Simulation summary

Rb4Li2BiSb (Amm2), -3% uniaxial strain along [001] / DFT (PBEsol) (remark: without LO-TO splitting) / highest optical phonon frequency at Γ: 435 cm-1